Compound & Space group & Functional & Remark & Formation energy [eV per atom] \\
\hline
Cd4HgSeTe4 & Imm2 & PBEsol & - & -0.35 \\
PdCuSbO & P4/nmm, No. 129 & HSE06 & - & -0.24 \\
La2AgIn3 & P3m1 & r²SCAN & - & -0.63 \\
Cu4SnSiS6 & Cm, No. 8 & r²SCAN & - & -0.49 \\
AgLaF4 & P4/mmm, No. 123 & r²SCAN & - & -3.36 \\
SrRu2O6 & P-31m, No. 162 & RPA@r2SCAN & - & -1.44 \\
RuIrO4 & Cmmm, No. 65 & mBEEF & - & -1.04 \\
LuScTe2BrCl & Pmm2, No. 25 & rVV10 & - & -1.63 \\
AuAlS2 & Ibam & LDA & doubtful: it includes the strain energy of another functional's geometry & -0.75 \\
ZrBiSe & Immm, No. 71 & PBEsol & - & -0.80 \\
NaTlCdSe2 & C2/m, No. 12 & rev-vdW-DF2 & doubtful: it includes the strain energy of another functional's geometry & -0.66 \\
SrAuAs & P6_3/mmc, No. 194 & PBEsol & - & -0.93 \\
Zn5OSe4 & I-4m2, No. 119 & r2SCAN+D3(BJ) & - & -0.90 \\
BeGePAs & I212121 & r²SCAN & - & -0.29 \\
Zr3V2Zn & P4/mmm, No. 123 & PBEsol & not the ground state; doubtful & 0.04 \\
Hf3Te & Pm-3m, No. 221 & HSE06 & doubtful: it includes the strain energy of another functional's geometry & -0.16 \\